Simulation summary

formula & symmetry & theory & volume [Å3/atom] \\
\hline
La4Au9Ga24 & C2/m & PBEsol & 18.8 \\